DFT results

When a neutral P antisite on the Ga site (site 1 of 4) in ordered Ga0.5Al0.5P [C2, No. 5] (32-atom simulation cell) is calculated with PBEsol (remark: doubtful), the net spin magnetic moment per cell is 0.242 μB and the maximum local spin moment is 0.033 μB.